{"formula": "TlAgLu2Se4", "sg": "R-3m", "xc": "r²SCAN+rVV10", "formation enthalpy [eV per atom]": -1.44}
{"formula": "BaCu₃O₄", "sg": "Cmmm", "xc": "r2SCAN", "calculated density [g/cc]": 5.45, "decomposition energy (negative if stable) [meV per atom]": 11, "cohesive energy [eV per atom]": 4.44}
{"formula": "U₄HfN₅", "sg": "I4/mmm", "xc": "r2SCAN", "formation enthalpy [eV per atom]": -1.56}
{"formula": "CaMoN2", "sg": "P63mc", "xc": "HSE06", "calculated band gap [eV]": 0.42}
{"formula": "Ba₂LaBiO₆", "sg": "Fm3̄m", "xc": "HSE06", "magnetization M [μB per atom]": 0.00}
{"formula": "ZrV₄N₅", "sg": "R3̄m", "xc": "PBE", "compression modulus [GPa]": 263}
{"formula": "SrCu₂Sb₂", "sg": "P4/nmm", "xc": "PBE", "formation enthalpy [eV per atom]": -0.44}
{"formula": "Li₂Be₂O₃", "sg": "I2₁3", "xc": "HSE06", "volume per atom [Å^3/atom]": 9.2}
{"formula": "Li₇ZnB₂", "sg": "P6̄", "xc": "PBE", "volume per atom [Å^3/atom]": 14.9}
{"formula": "CZTSe", "sg": "I4̄2m", "xc": "r²SCAN+rVV10", "compression modulus [GPa]": 68}
{"formula": "K₃LaP₆", "sg": "R3̄c", "xc": "r²SCAN+rVV10", "volume per atom [Å^3/atom]": 26.6}
{"formula": "Os₂IrAl₅", "sg": "P4/mmm", "case": "no spin", "xc": "r2SCAN", "volume per atom [Å^3/atom]": 13.8}
{"formula": "FeWCl₆", "sg": "Cc", "xc": "r²SCAN+U+rVV10", "maximum atomic magnetic moment μ_max [μB]": 4.02, "μ_0M [T]": 0.12, "energy of the lowest non-ferromagnetic order relative to the ferromagnetic state [meV per magnetic atom]": -72}
{"formula": "K₂MgSiSe₄", "sg": "I4̄2m", "xc": "r²SCAN+rVV10", "magnetization M [μB per atom]": 0.00}
{"formula": "SeAtI", "sg": "Cm", "xc": "r²SCAN+rVV10", "volume per atom [Å^3/atom]": 37.1}
{"formula": "RaFe₂S₄", "sg": "I422", "xc": "r2SCAN", "calculated density [g/cc]": 4.25, "cohesive energy [eV per atom]": 4.38}
{"formula": "double perovskite Sr2FeIrO6", "sg": "C2/m", "xc": "HSE06", "calculated band gap [eV]": 0.93}
{"formula": "palladium chloride", "sg": "C2/c", "xc": "r²SCAN+rVV10", "interchain binding energy [meV/Å]": 132}
{"formula": "Ba₃CoFeO₇", "sg": "Cm", "xc": "r²SCAN+U", "volume per atom [Å^3/atom]": 16.7}
{"formula": "BiAlO3", "sg": "R-3", "xc": "r²SCAN+rVV10", "magnetization M [μB per atom]": 0.00}
{"formula": "cesium tetraiodoaluminate", "sg": "I4̄", "xc": "an optimally tuned hybrid with spin-orbit coupling", "calculated band gap [eV]": 5.89}
{"formula": "cubic perovskite barium germanate", "xc": "HSE06", "calculated minimum vertical gap between the valence and conduction bands [eV]": 1.04}
{"formula": "CsTlO2", "sg": "R-3m", "xc": "PBEsol, Reuss's bound at 300 K", "B_R (300 K, PBEsol) [GPa]": 72}
{"formula": "potassium tetrafluoromanganate(III)", "sg": "P1̄", "xc": "r²SCAN+rVV10", "formation enthalpy [eV per atom]": -2.98}